{"compound": "initially bare Rh(100), after adsorbing 0.9 O per nm²", "system": "removal of one surface atom as Rh(g), 1.15 nm² cell", "method": "r2SCAN+rVV10", "remark": "not checked against measurements; an upper bound; its electronic state is in doubt", "lowest removal energy found among the sites, with any ligands supplied by the surface [eV]": 6.27}